First-principles data

PBE run on CaF2 (#225), Cl replacing F, substituted fraction x = 1/16 finished: substitution energy = 3.47 eV
SevenNet-0 (machine-learned potential) run on BaSr3BiSb (#44) finished: bulk modulus = 22 GPa